Simulation summary

Calculations on Ir<sub>2</sub>MoSc<sub>3</sub>Si<sub>3</sub> (Amm2) with r2SCAN yield a net magnetization of 0.00 μB/atom.
With r2SCAN, we obtain for N<sub>2</sub>NaV (Pna2<sub>1</sub>) an average volume per atom of 13.5 Å^3/atom.